Sr3Ni6Sb4As2 in Immm by r2SCAN meta-GGA → maximum ρλ over the transport axes 32.5 ×10⁻¹⁶ Ω m²
Ni2InP in Pmmn by r2SCAN meta-GGA → bulk modulus 131 GPa
LaPd2ZnGa in I-4m2 by r2SCAN meta-GGA → volume-normalized absorption cross section of a small nanosphere in water (400–700 nm) 24 μm²/μm³, volume-normalized absorption cross section of a small nanosphere in water (700–1350 nm) 4.7 μm²/μm³
Na2CeSnBr8 in P2/m by r2SCAN+rVV10 → average QTAIM atomic volume of Na 9.5 Å^3, average QTAIM atomic volume of Ce 20.3 Å^3, average QTAIM atomic volume of Sn 20.2 Å^3, average QTAIM atomic volume of Br 40.6 Å^3